Calculated properties

[r2SCAN meta-GGA] polar orthorhombic (Pca21) ZrO2 with V on 12.5% of the cation sites and compensating vacancies on 3.12% of the cation sites, stress-free, one quasi-random Zr27V4O64 cell (remark: not checked against measurements; uncertain, as one strain is very soft): B_VRH = 155 GPa, shear modulus (Voigt–Reuss–Hill average) = 71 GPa
[r2SCAN meta-GGA] polar orthorhombic (Pca21) HfO2 with Al on 3.12% of the cation sites and F on 1.56% of the anion sites, fully relaxed Hf31AlO63F supercell, one special quasi-random structure (remark: not checked against measurements): B_VRH = 211 GPa, shear modulus (Voigt–Reuss–Hill average) = 112 GPa
[r2SCAN meta-GGA] Gd,Nb-codoped polar orthorhombic HfO2 (Pca2₁) with 6.25% Gd and 6.25% Nb on the cation sites, fully relaxed Hf28Gd2Nb2O64 supercell, one special quasi-random structure (remark: not checked against measurements): B_VRH = 210 GPa, shear modulus (Voigt–Reuss–Hill average) = 111 GPa
[r2SCAN+rVV10] monoclinic (P21/c) HfO2 with Y on 12.5% of the cation sites and compensating vacancies on 3.12% of the O sites, with the dopants filling adjacent cation planes in turn, normal to the polar phase's a axis, stress-free, Hf28Y4O62 cell (remark: not checked against measurements): B_VRH = 192 GPa, shear modulus (Voigt–Reuss–Hill average) = 93 GPa
[HSE06 hybrid DFT] Ce-doped polar orthorhombic Hf0.5Zr0.5O2 (Pca2₁) with Ce on 6.25% of cation sites, fully relaxed Hf15Zr15Ce2O64 supercell, one special quasi-random structure (remark: not checked against measurements): B_VRH = 212 GPa, shear modulus (Voigt–Reuss–Hill average) = 109 GPa
[r2SCAN+rVV10] P42/nmc-phase ZrO2 with 6.25% Y and 6.25% Sc cation substitution, compensated by vacancies on 3.12% of the O sites, fully relaxed Zr28Y2Sc2O62 supercell, one special quasi-random structure (remark: not checked against measurements): B_VRH = 194 GPa, shear modulus (Voigt–Reuss–Hill average) = 63 GPa
[r2SCAN+rVV10] In,Ta-codoped polar orthorhombic ZrO2 (Pca2₁) with 12.5% In and 12.5% Ta on the cation sites, fully relaxed Zr24In4Ta4O64 supercell, one special quasi-random structure (remark: not checked against measurements): B_VRH = 192 GPa, shear modulus (Voigt–Reuss–Hill average) = 103 GPa
[DFT-LDA] ferroelectric Pca21-phase HfO2 with uncompensated V_O (4.69% of O sites), no external stress, supercell composition Hf32O61 (remark: not checked against measurements): B_VRH = 218 GPa, shear modulus (Voigt–Reuss–Hill average) = 115 GPa